DFT results

Task: estimate the DFT (r2SCAN) result for Zn₂AgRh [P4/mmm].
Answer: average Rh Bader charge -0.58 e, average Ag Bader charge -0.21 e and average Zn Bader charge 0.39 e

Q: What does DFT (r2SCAN) give for Rh₅LaSbP₂ [P4/mmm]?
A: The optical absorption per unit volume of a small spherical particle in water between 400 and 700 nm is 16 μm²/μm³ and the optical absorption per unit volume of a small spherical particle in water between 700 and 1350 nm is 6.4 μm²/μm³.

Q: What does DFT (r2SCAN) give for Sn₄AuRb₃ [Pmmn]?
A: The elastic shear modulus is 8.2 GPa, the modulus of elasticity is 20.9 GPa, the Poisson's ratio (μ) is 0.28, the crystallographic density Dx is 4.85 g/cc, the bulk modulus (K) is 14.6 GPa and the universal anisotropy index A^U is 1.6.

Q: What does DFT (r2SCAN) give for K3ZnF6 [P-1]?
A: The formation energy from the elements is -2.62 eV/atom.

Q: What does DFT (r2SCAN) give for CdAg₂GeS₄ [I4̄2m]?
A: The electron effective mass m* is 0.17 m_0.

Q: What does r2SCAN+U give for CoSnF6 [R-3]?
A: The dNN(Sn–F) is 1.97 angstrom and the dNN(Co–F) is 2.04 angstrom.

Q: What does DFT (r2SCAN) give for Zn₃Au₂Zr [P6/mmm]?
A: The electric field gradient (EFG) Vzz at zirconium nuclei is 8.02 ×10²¹ V/m², the electric field gradient asymmetry η at the zirconium nucleus is 0.00, the modulus of the zirconium nuclear quadrupole coupling e²Qq/h is 34.1 MHz, the max. NQR freq. (Zr) is 10.2 MHz, the electric field gradient (EFG) Vzz at zinc nuclei is 2.96 ×10²¹ V/m² and the electric field gradient asymmetry η at the zinc nucleus is 0.73.

Q: What does r2SCAN+rVV10 give for Rb3NaCu2P2 [Pm]?
A: The Rb 4p PDOS per atom integrated over occupied states is 6.0, the centre of gravity of the occupied Rb 4p states with respect to the top of the valence band is -12.16 eV, the Cu 3d PDOS per atom integrated over occupied states is 9.8, the centre of gravity of the occupied Cu 3d states with respect to the top of the valence band is -2.17 eV, the P 3p PDOS per atom integrated over occupied states is 4.6 and the centre of gravity of the occupied P 3p states with respect to the top of the valence band is -1.69 eV.

Q: What does DFT (r2SCAN) give for PbCd2F6 [C2/m]?
A: The electron effective mass m* is 0.77 m_0.

Task: estimate the r2SCAN+rVV10 result for C₁₈H₁₈S₄ [P2₁/c].
Answer: electron effective mass m* 9.80 m_0

Task: estimate the DFT (r2SCAN) result for KGaCl3 [P21/c].
Answer: r2SCAN Eg w/o SOC 4.55 eV

Task: estimate the DFT (r2SCAN) result for Al₃Zn₂Ag₂ [P2₁/c].
Answer: intraband plasma frequency 5.28 eV, rms Fermi velocity ⟨v_F²⟩^(1/2) 7.69 ×10⁵ m/s, interconnect figure of merit ρλ 14.7 ×10⁻¹⁶ Ω m², minimum unscreened plasma frequency 4.85 eV, maximum plasma energy ħω_p 5.87 eV and resistivity × MFP along the best axis 12.3 ×10⁻¹⁶ Ω m²

Q: What does r2SCAN+rVV10 give for CsDySnI6 [P312] (remark: 4f levels left out)?
A: The energy above the hull (EAH) is 45 meV atom⁻¹, the crystallographic density Dx is 4.41 g/cc and the ΔHf (incl. SOC) is -1.248 eV/atom.

Q: What does DFT (r2SCAN) give for AlFe₆B₂ [Immm]?
A: The magnetic polarization J is 1.78 T and the spin polarization at EF is -40 %.

Q: What does r2SCAN+rVV10 give for Na2PoCl6 [Pnnm]?
A: The formation energy from the elements is -1.49 eV/atom.

Q: What does r2SCAN+U give for Ca3LaCr2Ti2O12 [P1]?
A: The La 5d PDOS per atom integrated over occupied states is 1.2, the centre of gravity of the occupied La 5d states with respect to the top of the valence band is -3.61 eV, the La 4f PDOS per atom integrated over occupied states is 0.2, the centre of gravity of the occupied La 4f states with respect to the top of the valence band is -2.51 eV, the Cr 3d PDOS per atom integrated over occupied states is 4.0 and the centre of gravity of the occupied Cr 3d states with respect to the top of the valence band is -2.90 eV.

Task: estimate the r2SCAN+rVV10 result for Y4SbAs3 [Cmmm].
Answer: elastic shear modulus 52.8 GPa, modulus of elasticity 129 GPa, Poisson's ratio (μ) 0.22, crystallographic density Dx 5.67 g/cc, bulk modulus (K) 78.1 GPa and universal anisotropy index A^U 0.64

Task: estimate the DFT (r2SCAN) result for Fe₇Mn [Im3̄m].
Answer: average Mn Bader charge 0.24 e and average Fe Bader charge -0.03 e

Q: What does r2SCAN+rVV10 give for Pb2Pt3O8 [C2/m]?
A: The m*e (∥ layers) is 1.2 m_0, the conduction-band density-of-states effective mass is 3.3 m_0, the Nc at 300 K is 1.5e+20 cm⁻³, the ΔE to next CB is 0.07 eV, the hole mass is 1.6 m_0 and the in-plane mh* is 2.9 m_0.

Q: What does DFT (r2SCAN) give for InAs₃O₉ [Cc]?
A: The elastic stiffness C46 is 0.3 GPa.

Q: What does r2SCAN+U give for NbTi₂Sr₃O₉ [P3̄m1]?
A: The magnetic moment is 0.00 μB/atom.

Task: estimate the DFT (r2SCAN) result for InCuPdZr [F4̄3m].
Answer: atomic volume 17.1 Å3/atom

Task: estimate the DFT (r2SCAN) result for RhCoSb₂ [Pmma].
Answer: dNN(Co–Sb) 2.58 angstrom and dNN(Rh–Sb) 2.67 angstrom

Q: What does r2SCAN+rVV10 give for InBeLiBr₄ [P2₁/m]?
A: The energy spacing of the two uppermost valence bands is 0.00 eV.